Calculated properties

Pd₅MnP (space group P4/mmm) by PBEsol+DMFT => largest long-lived d-shell local moment in the paramagnetic state 4.172 Bohr magnetons, highest instantaneous on-site magnetic moment of the d electrons 4.242 Bohr magnetons